Formula	Space group	Case	Theory	Remark	Defect formation energy [eV]
rhombohedral La3Y5S8	R-3m, no. 166	neutral S vacancy (VS) (next to 3 La and 3 Y), 32-atom supercell, elemental reference states	r2SCAN+rVV10	-	5.1
tetragonal NbRu3Ge2	P4/mmm, no. 123	neutral Ge vacancy (VGe), 24-atom supercell, elemental reference states	PET-OMAD-S (machine-learned potential)	-	1.7
tetragonal Ca2Pt4GaSi3	P-4m2, no. 115	neutral H interstitial defect (H_i), 40-atom supercell, elemental reference states	PET-OMAD-S (machine-learned potential)	-	0.2
Na2HOBr	P21/m	neutral H vacancy, 30-atom cell, from the pure elements	PET-OMat-S+D3(BJ) (machine-learned potential)	-	2.9
trigonal Zr6RhSb2	P31m, no. 157	neutral H interstitial defect (H_i), 27-atom supercell, elemental reference states	PET-OMAD-S (machine-learned potential)	-	-0.7
ZrPd6Bi	P4/mmm	neutral Zr-on-Pd antisite (next to 8 Pd and 4 Zr), 32-atom cell, from the pure elements	DFT-r2SCAN	-	1.1
tetragonal VMo8	I4/mmm, no. 139	neutral Mo vacancy (Vac_Mo) (next to 6 Mo and 2 V), 27-site supercell, μ_Mo at the Mo-rich limit	r2SCAN+SOC	doubtful: it includes the strain energy of another functional's geometry	3.7
ZrTiN	C2/m	neutral N vacancy, 36-atom cell, from the pure elements	DFT-r2SCAN	-	4.4
cubic InGa6AlN8	F-43m, no. 216	neutral native N interstitial (N_i), 32-atom supercell, elemental reference states	SevenNet-0+D3(BJ) (machine-learned potential)	-	2.8
MgInBi	F-43m	neutral Mg interstitial, 24-atom cell, from the pure elements	WC	doubtful: it includes the strain energy of another functional's geometry	0.0
monoclinic Au4In2Sb	P21/m, no. 11	neutral native In interstitial (In_i), 28-atom supercell, elemental reference states	r2SCAN+D3(BJ)-ATM	doubtful: it includes the strain energy of another functional's geometry	0.7
orthorhombic W3MoN4	Pmn21, no. 31	neutral B interstitial defect (B_i), 32-atom supercell, elemental reference states	vdW-DF2	doubtful: it includes the strain energy of another functional's geometry	4.0